| Formula | Symmetry | Functional | Formation energy from the elements [eV atom⁻¹] |
|---|---|---|---|
| HoIn₃ | No. 221 | r2SCAN | -0.52 |
| YbGaSi | No. 187 | r2SCAN | -0.62 |